Calculated properties

Crystal	Symmetry	System	Theory	Remark	Result
rutile SnO2	P42/mnm	Ir on Sn's site, in its lowest form at each charge	DD-r2SCAN	the supercell may bias an open shell's anisotropy; not checked against measurements	minimum principal component of the elastic dipole tensor for q = 0 (positive = expansive) -6.2 eV; intermediate eigenvalue of the elastic dipole tensor in charge state 0 (positive for lattice expansion) -4.8 eV; largest principal value of the elastic dipole tensor in charge state 0 (positive for lattice expansion) -3.5 eV
O-vacancy defect in an a-In-La-O film composition of In:La = 5:1 (atomic)	-	site average, EF at the conduction-band edge, referenced to ½O₂	HSE06 (relaxed in HSE06)	a learned potential made the glass; not checked against measurements; some of its traps are shallow in r2SCAN, and may ionise in a larger cell; at some sites another trap is over 1 eV lower	energy of formation for charge state 0 3.67 eV
amorphous In-Ga oxide (In:Ga = 1:2)	-	O atom (neighbours Ga at 1.79 Å (which has 4 O), Ga at 1.83 Å (4 O), In at 2.08 Å (5 O)), defect-free, quenched sample 7	LAK ΔSCF on r2SCAN geometries	not checked against measurements; a learned potential made the glass	O 1s core-level binding energy shift relative to the O average in the defect-free film 0.68 eV
monoclinic HfO₂ with a fluorinated (001) face carrying bridging fluorine at an areal density of 7.6 nm⁻²	-	F atom (in F5Mo; bonded to Mo; F-Mo 1.81 Å; one of 3 alike) of reacted MoF6 (split into F5Mo (on Hf and O) and F (on Hf)), adsorbed at an areal density of 0.95/nm²	HSE06 ΔSCF on r2SCAN+rVV10 geometries	its lab check passed, but had no case like this; one of several forms of this termination; the surface is metastable, as it has a lower form; other products may be lower; less sure, as electrons probably drifted into a level that the hole pulls down	F 1s core ionization energy (relative to the vacuum level of the surface with no adsorbate, calibrated using one experimental peak) 691.77 eV
amorphous SiO2 with 1.4 free OH per nm²	-	reaction Si(OiPr)2* + iPrOH(g) → Si(OiPr)3* + H* (on O) at a top Si atom (originally bonded to 4 O), 1.45 nm² cell	ωB97M-V//r2SCAN+rVV10	not checked against measurements; a state may be metastable; another Si also takes a fifth neighbour, which the equation doesn't show; one patch of a glass that a learned potential made; the site is in a strained three-membered ring; the surface is metastable, as it has a lower form	ΔE_rxn for the ligand-uptake step -0.70 eV
Mo(110)/a-Al₂O₃/Mo(110) MIM structure with 6.2 added oxygen atoms per nm²	-	Mo atom (bonded to 10 Mo at 2.58 to 3.23 Å and 1 Ti at 3.02 Å; bonded to the added Ti; in the electrode's outer plane) at Ti on Al's site (2.3 Å into the amorphous Al2O3 from the electrode's outer plane) in a stack	r2SCAN ΔSCF	atoms' shifts narrowly missed their lab check; one small model of the interface; the stack has a lower, rebuilt form; includes a wider rearrangement of the stack; atoms move off their sites	Mo 3d binding energy shift with respect to the same atom without the defect -0.21 eV
CoSi₂	No. 225	freestanding 1.13-nm-thick (110)-oriented thin film, 6 atomic planes, ordered array of 5 H adatoms per nm² on the upper surface, at 300 K, current flow in the [001] direction	PBEsol on rescaled r2SCAN geometries	not checked against measurements	G_ball/W (ΔEF = -0.2 eV) 5.47 G₀/nm; G_ball/W (ΔEF = -0.1 eV) 5.27 G₀/nm; G_ball/W (ΔEF = +0.1 eV) 6.40 G₀/nm; G_ball/W (ΔEF = +0.2 eV) 6.51 G₀/nm
CoSi	No. 198	O atoms randomly occupying interstitial sites, defect-to-lattice-site ratio 6.2:100, initial spin moments aligned parallel, no thermal displacements, directional average	PBEsol + Kubo-Greenwood	not checked against measurements; unreliable and perhaps mostly an artifact, as the method gives even the perfect crystal a sizable resistivity; the host has few or slow carriers, so it may be off severalfold	residual resistivity ρ_↑ of the spin channel parallel to the initial magnetic moments 860 micro-ohm cm; spin-down residual resistivity (spin antiparallel to the initial moments) 890 micro-ohm cm
pristine W(110)	-	I atom (in I3Ti; bonded to Ti, and to 3 W of the surface; one of 2 alike) of reacted TiI4 (split into I3Ti (on W) and I (on W)), adsorbed at an areal density of 0.88/nm²	r2SCAN ΔSCF on r2SCAN+rVV10 geometries	its lab check passed, but had no case like this; other products may be lower	I 3d5/2 core-level binding energy relative to EF (calibrated against one experimental peak) 620.46 eV
Pd	No. 225	Br at a vacancy trap site	PBEsol on rescaled r2SCAN geometries	not checked against measurements; run without spin, though r2SCAN would give the crystal moments; the small cell strains the interstitial, raising its energy	log10 of the vacancy-to-host-atom ratio at which half of the bromine is trapped at 100 °C -63.8; log10 of the vacancy-to-host-atom ratio at which half of the bromine is trapped at 400 °C -36.2; log10 of the vacancy-to-host-atom ratio at which half of the bromine is trapped at 800 °C -23.4
H-terminated diamond(111) with one H per top C atom	-	etch step (*C)3CH + Br(g) → (*C)3C• + HBr(g) (Br• taking H), in-plane supercell area: 0.88 nm2	r2SCAN+rVV10	not checked against measurements; the gas has taken charge in one state, which semilocal DFT tends to put too low; without the halogen atom's spin-orbit coupling	E_ads before reaction (negative = bound) -1.04 eV
In–N bond cleavage in In(NH₂)₂(NH₃)-NHIn(NH₂)₂(NH₃) (a cluster model of InN) by HCl in aqueous solution	-	pathway with the new ligand coordinating to the metal first, 3 additional explicit waters, preformed etchant complex at 1 mol/L	PBE0-D3(BJ)/SMD//B3LYP-D4	this method missed its lab check; the metal has fewer neighbors than in many solids, so may react far more easily than its film; the metal may hold too few waters; ωB97M-V's barriers on metals are below measured ones; forms with a further bridge, which can be much lower, were left out	overall free-energy barrier ΔG‡ (25 °C, largest climb from the reactants or any earlier minimum) 68.7 kJ mol⁻¹; log10 of the per-bond transition state theory rate in s⁻¹ at 25 °C with 1 M preformed etchant complex 0.7
free-standing Hf₀.₅Zr₀.₅O₂ slab (parent phase: monoclinic P21/c, orientation: (-111), cation layers: 6)	-	layer-ordered Hf/Zr, no adsorbates, 1 Zn on Hf sites with 1 O vacancy per 44 Å² cell, dopants in the middle layers	one-shot HSE06 on r2SCAN+rVV10 orbitals and geometries	not checked against measurements; the k-mesh can miss a band edge	ionization potential (IP) at the face with the higher vacuum level 7.63 eV; ionization energy of the surface with the lower vacuum level 7.13 eV; electron affinity of the surface with the higher vacuum level 2.69 eV; lower-vacuum-level-side electron affinity 2.19 eV; computed energy gap (counting any surface states) 4.94 eV
zinc-blende CdS	No. 216	I-for-S substitution (I_{S}), under the most favourable growth conditions for the dopant, Δμ_I = -1.09 eV and Δμ_S = -1.61 eV relative to the elemental phases	r2SCAN with HSE06 band edges + a hydrogenic model with r2SCAN's band mass	not converged with the cell's size; not checked against measurements	formation energy at the VBM for charge state 0 0.67 eV
gaseous SeMe(tBu)⁻	-	doublet, in loosely held pieces, anion of: (tert-butyl)(methyl)selenium	ωB97X-D3(BJ)	the ion is at best metastable	Se partial atomic charge (Hirshfeld) -0.64 e; spin population (Hirshfeld) of the selenium atom 0.01
initially bare Ru(10-10), after adsorbing 4.4 H per nm²	-	0.92 nm² cell	r2SCAN+rVV10	its electronic state is in doubt; r2SCAN+rVV10's magnetism here may be an artefact	no. of broken back bonds (whole cell) 0